DFT results

With DFT (r2SCAN), we obtain for an O atom (bonded to 1 In and 2 Ga; 3.17 Å from the defect) at an O vacancy (charge +2; the missing O was bonded to 1 In, 1 Ga and 2 Zn; nearest metals In at 2.2 Å, Ga at 2.4 Å, Zn at 2.4 Å, Zn at 2.5 Å and In at 3.6 Å) in InGaZnO$_4$ quenched into the amorphous state at 270 K ps⁻¹ (remark: such values missed their lab check; a learned potential made the glass) an oxygen-17 quadrupolar coupling C_Q of 5.97 MHz and an electric-field-gradient (EFG) asymmetry η of 0.85.